1. MnP-type NiSi(010) / 4 atomic planes of hcp Ti(0001) / MnP-type NiSi(010) junction, listed from the bottom up, matched at 1:4:1 surface cells, strained by up to 3.4%, each crystal's close-packed rows turned from the last one's by 13° then 13°: LDA + Landauer transport (remark: the same calculation in r2SCAN missed its lab check on sharp joins of pure metals; an idealized interface; a layer is distorted or partly rebuilt; its magnetic state is unsure) resistance–area product (RA) 3.19 fΩ m², mean electron reflection probability 65.5 %, Landauer conductance divided by cross-sectional area 0.2052 ×10¹⁵ S/m²
2. Σ83 (735)[11-2] symmetric tilt grain boundary in rock-salt TaC: PBEsol+SOC + Landauer transport (remark: the same calculation in r2SCAN missed its lab check on pure metals' clean boundaries) resistance–area product (RA) 1.40 fΩ m², mean electron reflection probability 60.9 %, Landauer conductance divided by cross-sectional area 0.4341 ×10¹⁵ S/m²